Calculated properties

At the r²SCAN level, a Ga atom (bonded to 4 O; 3.52 Å from the defect) at interstitial H (charge -1; as H on metal; nearest metals In at 1.8 Å, In at 2.8 Å, Zn at 3.1 Å, Ga at 3.1 Å and Zn at 3.3 Å) in amorphous InGaZnO4 (cooled at 270 K/ps) (remark: not checked against measurements; a learned potential made the glass; usually not the lowest form at this charge; without the cell's charged background, about 0.2 eV higher per unit of positive charge; with the core hole its sign may differ) shows an initial-state Ga 1s core-level binding energy shift relative to the Ga average in the defect-free film of -0.28 eV and an initial-state Ga 1s core-level binding energy shift relative to the same atom in the defect-free structure of -0.19 eV.